HSE06 on r²SCAN+rVV10 geometries run on slab model of the monoclinic HfO₂ (001) surface (P21/c, free-standing, 2 cation layers), H₂O adsorbed on both faces, 2 per 26 Å² on each (remark: the same calculation in r2SCAN+rVV10 missed its lab check; the bare film is only metastable) finished: energy change from the bare film (per H2O taken up, negative if favorable) = -1.499 eV
HSE06-D3(BJ)//r²SCAN+rVV10 run on amorphous Si3N4 with 4.3 F and 4.3 NH per nm², etch step H(g) → H (on the site's neighbour N), with none of the surface's bonds parted (the first reaction of H• near the Si-N back bond (to *NH) of (*N)2(*NH)SiF), near the site: one N that starts bonded to H at 1.01, Si at 1.69 and Si at 1.71 Å, 1.16 nm² cell (remark: not checked against measurements; its edge-sharing tetrahedra may be unusually reactive; one patch of a glass that a learned potential made; one site of one small amorphous model; the surface is metastable, as it has a lower form) finished: reaction energy (from the separated reactants to the product) = -0.74 eV
DFT-r2SCAN run on a-Ga₂O₃ with interstitial F (remark: a learned potential made the glass; not checked against measurements; a lower hop is often missed; one hop doesn't show how mobile it is) finished: standard deviation over sites of the lowest single-hop barrier (charge -1, F moves to another place) = 0.45 eV
r²SCAN with semicore states run on amorphous ternary oxide containing indium and gallium in a mole ratio of 1 to 2, Ga atom (bonded to 5 O at 1.84 to 2.11 Å), defect-free, melt-quenched sample 7 (remark: such values missed their lab check; a learned potential made the glass) finished: quadrupole coupling C_Q of ⁷¹Ga = 15.4 MHz